Formula, System, Method, Remark, Result
peroxo species hosting self-trapped holes (charge state +2) in amorphous In-Ga-Zn-O (cation composition 1:3:2), "on atoms within a few Å of an O site at the top of the valence band, originally bonded to Zn at 1.89 Å, Zn at 1.98 Å, In at 2.04 Å", DD-PBE0, "a learned potential made the glass; not checked against measurements, and a related check on crystals missed; a single hole may be bound too weakly; one site in one model", U_eff 0.03 eV
F-covered 4H-SiC(0001) with one adatom bound to each topmost Si, "etch step (*C)3SiF + HF(g) → (*C)2SiF2 + *CH (HF breaking the Si-C back bond), 0.98 nm² cell", r2SCAN+rVV10, on the hexagonally stacked one of this polytype's two terraces, bond length d_Si–F in the product for the bond formed in the reaction 1.58 angstrom; bond length d_C–H in the product for the bond formed in the reaction 1.08 angstrom
gas-phase elimination of an atomic fluorine anion from PtF3⁻ to leave PtF2, -, ωB97M-V//ωB97X-D3(BJ), not checked against measurements, fragmentation energy at 0 K 2.81 eV
amorphous InGaZnO4 of low density (5.53 g/cm³), "O atom (neighbours Ga at 1.90 Å (which has 4 O), Ga at 1.94 Å (5 O), Zn at 1.99 Å (4 O), In at 2.24 Å (6 O)), defect-free, quenched sample 1, 1 eV broadening, energy scale calibrated to ZnO's measured peak", LAK with a full core hole on r2SCAN geometries, such values missed their lab check; a learned potential made the glass, oxygen K-edge photoabsorption onset (defined by σ reaching 0.25 Mb) 532.59 eV; centroid energy of the O K-edge absorption spectrum between 528 and 548 eV 538.83 eV; E_peak of the O K-edge absorption (single peak) 537.4 eV